First-principles data

We ran optB86b-vdW on Ga3AlO4F4 (space group C2) and found that its theoretical bandgap energy is 3.09 eV.
When ZnBeSe2 (space group I-42d) is calculated with HSE06, the theoretical bandgap energy is 3.61 eV.
We ran HSE06 on Mo1 N4 Y2 (space group Pnma) and found that its theoretical bandgap energy is 3.15 eV.
We ran HSE06 on antifluorite dimagnesium germanide (space group Fm-3m) and found that its theoretical bandgap energy is 0.51 eV. Experimentally, it has a band gap of 0.55 eV (cubic).
We ran G0W0 with spin-orbit coupling on MgZnBeTe3 (space group Cc) and found that its theoretical bandgap energy is 3.27 eV.
We ran HSE06 on Hf11 Ni1 O24 (space group P2) and found that its theoretical bandgap energy is 2.62 eV.
We ran r2SCAN on Bi2 Cs1 Ir3 Pr5 Ru9 Si10 (space group Pmm2) (remark: 4f levels left out) and found that its theoretical bandgap energy is 0.00 eV.
When B3 Ca1 In1 O7 (space group Cmme) is calculated with HSE06, the theoretical bandgap energy is 5.98 eV.
We ran HSE06 on AlPO4 (space group I41/a) and found that its theoretical bandgap energy is 7.08 eV. In experiments on AlPO4 (phase not stated), the optical gap is 8.1 eV.
We ran HSE06+D3 on Hg1 Mo2 Te4 (space group P-3m1) and found that its theoretical bandgap energy is 0.83 eV.
When Cd26 Cu1 I1 Se26 (space group F-43m) is calculated with HSEsol, the theoretical bandgap energy is 1.11 eV.
When Ag1 Au2 In1 O6 Sc2 (space group C2/m) is calculated with HSE06, the theoretical bandgap energy is 2.12 eV.